First-principles data

Q: What does SG4 give for the Hf5TaRu6(001) surface [Immm] (thickness t = 13.6 Å) (remark: doubtful: it includes the strain energy of another functional's geometry)?
A: The surface energy is 2.42 J/m².

Q: What does MACE-MPA-0 (machine-learned potential) give for the Ca2Zn3Al(010) surface [Cm] (thickness t = 8.9 Å)?
A: The surface energy is 0.85 J/m².

Q: What does HSEsol give for the (110) surface of RuRhAl2 [Fm-3m] (10.5 Å film) (remark: doubtful: it includes the strain energy of another functional's geometry)?
A: The surface energy is 2.69 J/m².

Task: estimate the r2SCAN meta-GGA result for the CsO3Br(11-20) surface [R3m] (thickness t = 12.9 Å).
Answer: surface energy 0.21 J/m²

Task: estimate the GAM result for the MnCoPtAl(110) surface [F-43m] (thickness t = 6.3 Å) (remark: doubtful: it includes the strain energy of another functional's geometry).
Answer: surface energy 2.01 J/m²

Task: estimate the r2SCAN meta-GGA result for the Nb2VMo(110) surface [F-43m] (thickness t = 8.9 Å).
Answer: surface energy 2.41 J/m²

Q: What does MS-PBEl give for the Sr2CaAu(110) surface [Pnma] (thickness t = 9.4 Å) (remark: doubtful: it includes the strain energy of another functional's geometry)?
A: The surface energy is 0.47 J/m².

Task: estimate the optB86b-vdW result for the (100) surface of PtZn3 [Pmmn] (8.7 Å film) (remark: doubtful: it includes the strain energy of another functional's geometry).
Answer: surface energy 1.17 J/m²

Task: estimate the HSE06 hybrid DFT result for the SrAg4(100) surface [I4/mmm] (thickness t = 4.3 Å) (remark: doubtful: it includes the strain energy of another functional's geometry).
Answer: surface energy 0.62 J/m²

Q: What does r²SCAN+rVV10 give for the (101) surface of NaFeP [P4/nmm] (9.8 Å film) (remark: doubtful: it includes the strain energy of another functional's geometry)?
A: The surface energy is 1.16 J/m².

Task: estimate the vdW-DF3-opt1 result for the ZnHfN2(11-20) surface [R-3m] (thickness t = 6.6 Å) (remark: doubtful: it includes the strain energy of another functional's geometry).
Answer: surface energy 1.39 J/m²

Q: What does PET-OMat-S+D3(BJ) (machine-learned potential) give for the K3BAs2(110) surface [C2/c] (thickness t = 19.0 Å)?
A: The surface energy is 0.35 J/m².

Q: What does MS-PBEl give for the Mg2GeO4(110) surface [Pbam] (thickness t = 8.9 Å)?
A: The surface energy is 1.66 J/m².

Q: What does DFT-LDA give for the (11-20) surface of wurtzite AlP [P63mc] (15.4 Å film) (remark: doubtful: it includes the strain energy of another functional's geometry)?
A: The surface energy is 0.99 J/m².

Q: What does HSE06 hybrid DFT give for the Ba2AuP(11-20) surface [R-3m] (thickness t = 13.9 Å)?
A: The surface energy is 0.56 J/m².

Task: estimate the DFT-LDA result for the WCo2Pt(100) surface [I-4m2] (thickness t = 9.1 Å) (remark: doubtful: it includes the strain energy of another functional's geometry).
Answer: surface energy 3.54 J/m²

Q: What does HSE06 hybrid DFT give for the Pt5Ni4(100) surface [C2/m] (thickness t = 8.0 Å) (remark: doubtful: it includes the strain energy of another functional's geometry)?
A: The surface energy is 1.66 J/m².

Task: estimate the TM result for the Cr4SnS8(001) surface [F-43m] (thickness t = 10.0 Å) (remark: doubtful: it includes the strain energy of another functional's geometry).
Answer: surface energy -0.52 J/m²

Task: estimate the PET-OMAD-S (machine-learned potential) result for the Y5Bi4Se(100) surface [I4/m] (thickness t = 9.7 Å).
Answer: surface energy 0.75 J/m²

Q: What does DFT (PBEsol) give for the SrNiSi2(10-10) surface [R-3m] (thickness t = 6.7 Å)?
A: The surface energy is 1.39 J/m².

Q: What does r²SCAN+rVV10 give for the (010) surface of Y2Al [Pnma] (10.1 Å film) (remark: doubtful: it includes the strain energy of another functional's geometry)?
A: The surface energy is 1.31 J/m².

Q: What does HSE06 hybrid DFT give for the (311) surface of CaF2 [Fm-3m] (16.3 Å film)?
A: The surface energy is 0.97 J/m².
Experiment gives CaF2 (fluorite, Fm-3m) a surface energy of 0.45 J/m² (controlled cleavage).

Q: What does HSE06 hybrid DFT give for the ordered SnAs0.8P0.2(100) surface [I4/mmm] (thickness t = 4.0 Å) (remark: doubtful: it includes the strain energy of another functional's geometry)?
A: The surface energy is 0.31 J/m².

Task: estimate the DFT-LDA result for the NiCu4(110) surface [I4/m] (thickness t = 4.0 Å) (remark: doubtful: it includes the strain energy of another functional's geometry).
Answer: surface energy 2.23 J/m²

Q: What does r2SCAN meta-GGA give for the In2HfCl2Br4(001) surface [C2/m] (thickness t = 6.0 Å)?
A: The surface energy is 0.05 J/m².

Q: What does DFT-LDA give for the PdIrTe3(010) surface [Cmc2_1] (thickness t = 10.4 Å) (remark: doubtful: it includes the strain energy of another functional's geometry)?
A: The surface energy is 0.90 J/m².

Task: estimate the r²SCAN+SOC result for the Rh2Pt3(110) surface [I4/mmm] (thickness t = 3.9 Å) (remark: doubtful: it includes the strain energy of another functional's geometry).
Answer: surface energy 2.26 J/m²

Task: estimate the r²SCAN+SOC result for the (110) surface of TlInF3 [C2/m] (4.2 Å film) (remark: doubtful: it includes the strain energy of another functional's geometry).
Answer: surface energy 0.24 J/m²

Task: estimate the PET-OMat-S (machine-learned potential) result for the (100) surface of AuSn [Pnma] (8.7 Å film).
Answer: surface energy 0.59 J/m²

Q: What does HISS give for the CaRuGa2(001) surface [Pnma] (thickness t = 8.8 Å) (remark: doubtful: it includes the strain energy of another functional's geometry)?
A: The surface energy is 1.33 J/m².

Q: What does PET-OMat-S (machine-learned potential) give for the WFe5Al4(101) surface [P4/mmm] (thickness t = 5.6 Å)?
A: The surface energy is 2.43 J/m².

Task: estimate the HSE06 hybrid DFT result for the Hf5RuRh4(110) surface [P4/mmm] (thickness t = 9.3 Å) (remark: doubtful: it includes the strain energy of another functional's geometry).
Answer: surface energy 1.63 J/m²